AsGa2In2P2Sb in Cm by r2SCAN meta-GGA -> total energy with respect to the Pm configuration with 62% unlike-atom pairs 17.98 meV atom⁻¹
In4NPAs2 in Cm by HSE06 hybrid DFT (remark: doubtful: it includes the strain energy of another functional's geometry) -> total energy with respect to the Pm configuration with 62% unlike-atom pairs 13.78 meV atom⁻¹